2 H at a regular Si–Si bond near the interface of SiO2 on Si0.5Ge0.5(001) held at the Si lattice constant by strain, 1.6 Å into the Si0.5Ge0.5 from interface 1 by r²SCAN (remark: one site in one model; one charge is only metastable; the passivant doesn't stay bonded at the defect; the defect moves or rebonds away from this site; its rebonding leaves an atom further out short of a bond; its depth differs with its charge; the same calculation in HSE06 missed its lab check) -> thermodynamic charge transition level ε(+2/+1) referenced to the Si0.5Ge0.5 valence band maximum -0.70 eV